Ba-W co-doped m-HfO2 (P21/c), 6.25 cat% Ba and 6.25 cat% W, stress-free, one quasi-random Hf28Ba2W2O64 cell | r²SCAN+rVV10 | mean Bader charge of Ba: 1.55 e | mean Bader charge of Hf: 2.72 e | mean Bader charge of W: 3.15 e | mean Bader charge of O: -1.34 e
antipolar orthorhombic (Pbca) Hf0.5Zr0.5O2 with Ba on 3.12% of the cation sites and compensating vacancies on 1.56% of the O sites, clamped to the polar phase's (001) plane at +3% biaxial strain, in its own lowest orientation, one quasi-random Zr16Hf15BaO63 cell | r²SCAN+rVV10 | mean Bader charge of Ba: 1.55 e | mean Bader charge of Hf: 2.73 e | mean Bader charge of Zr: 2.68 e | mean Bader charge of O: -1.35 e